Within DFT-r2SCAN, the (310) surface of Fe8Pt in I4/mmm is found to have a surface energy σ of 2.44 J/m².
The (102) surface plane of Sn₂Ba₃ in P4₃2₁2 was studied in DFT-r2SCAN, where its surface energy σ equals 0.49 J/m².
Within DFT-r2SCAN, the (041) surface plane of Sn₃FeMn₂ in Cmmm is found to have a surface energy σ of 1.10 J/m².
The (103) surface plane of Zn₂GeS₄ in I4̄ was studied in DFT-r2SCAN (remark: may be polar), where its surface energy σ equals 0.64 J/m².
Within DFT-r2SCAN, the (310) surface of Nd5Co2O12 in C2/m (remark: may be polar) is found to have a surface energy σ of 0.94 J/m².
The (102) surface plane of chalcopyrite SnBeAs₂ was studied in DFT-r2SCAN, where its surface energy σ equals 0.87 J/m².
The (101̄3) surface plane of Mo₃Ni₂O₈ in P6₃mc was studied in r²SCAN+U (remark: perhaps lowered by a distortion), where its surface energy σ equals 1.35 J/m².
Within DFT-r2SCAN, the (211) surface of MnGa4 in Im-3m is found to have a surface energy σ of 1.23 J/m².
The (211) surface plane of GeSi₇ in P4̄3m was studied in DFT-r2SCAN, where its surface energy σ equals 1.53 J/m².
Within DFT-r2SCAN, the (112) surface plane of CdYCaNaF₈ in I4̄m2 is found to have a surface energy σ of 0.47 J/m².
The (103) surface of CaNi2GeSb in I4mm (no spin) was studied in DFT-r2SCAN, where its surface energy σ equals 0.75 J/m².
Within DFT-r2SCAN, the (101̄1) surface plane of RuSr₃LiO₆ in R3̄c (remark: may be polar) is found to have a surface energy σ of 1.24 J/m².
The (101) surface plane of ZnBa₂Se₃ in Pnma was studied in r²SCAN+rVV10, where its surface energy σ equals 0.61 J/m².
Within DFT-r2SCAN, the (110) surface plane of SnIn₂S in I4̄2d is found to have a surface energy σ of 0.39 J/m².
The (110) surface plane of L12 trinickel aluminide was studied in DFT-r2SCAN, where its surface energy σ equals 2.46 J/m².
Within DFT-r2SCAN, the (110) surface plane of Pb₈Te in I4/mmm is found to have a surface energy σ of 0.27 J/m².
The (11-28) surface of YZnGe in P63/mmc was studied in DFT-r2SCAN, where its surface energy σ equals 1.30 J/m².
The (102) surface plane of BiAl₂Sb in I4̄2d was studied in r²SCAN+rVV10, where its surface energy σ equals 0.67 J/m².
The (201) surface plane of potassium thioantimonite in P2₁3 was studied in r²SCAN+rVV10, where its surface energy σ equals 0.37 J/m².
The (101) surface plane of Al₄RhLi₃ in I4/mmm was studied in DFT-r2SCAN, where its surface energy σ equals 1.05 J/m².
The (110) surface plane of In₅AuSr₂ in Cmcm was studied in DFT-r2SCAN, where its surface energy σ equals 0.59 J/m².
The (10-12) surface of Cu2ZrSn in P63/mmc was studied in DFT-r2SCAN, where its surface energy σ equals 1.50 J/m².
The (110) surface plane of HgCu₂GeSeS₃ in Cm was studied in DFT-r2SCAN, where its surface energy σ equals 0.42 J/m².
Within DFT-r2SCAN, the (111̄) surface plane of AlNaK₂O₃ in C2/m is found to have a surface energy σ of 0.46 J/m².
Within DFT-r2SCAN, the (131) surface plane of Ti₂CaO₄ in Cmcm is found to have a surface energy σ of 1.19 J/m².
Within DFT-r2SCAN, the (010) surface plane of Ga₂Ta₃Hf in Fmm2 is found to have a surface energy σ of 2.92 J/m².
Within DFT-r2SCAN, the (110) surface of Ga2AlN3 in Cmc21 is found to have a surface energy σ of 2.11 J/m².
Within DFT-r2SCAN, the (211) surface plane of Al₂Co in Fd3̄m (no spin) is found to have a surface energy σ of 2.04 J/m².
The (0001) surface of HfAuGa in P-6m2 was studied in DFT-r2SCAN, where its surface energy σ equals 1.69 J/m².
The (100) surface plane of Ti₄ON₃ in Pm3̄m was studied in DFT-r2SCAN, where its surface energy σ equals 1.40 J/m².
The (100) surface plane of Co₁₆Hf₆Si₇ in Fm3̄m was studied in DFT-r2SCAN, where its surface energy σ equals 2.54 J/m².
Within DFT-r2SCAN, the (101̄0) surface plane of IrSr₃N₃ in P6₃/m is found to have a surface energy σ of 0.70 J/m².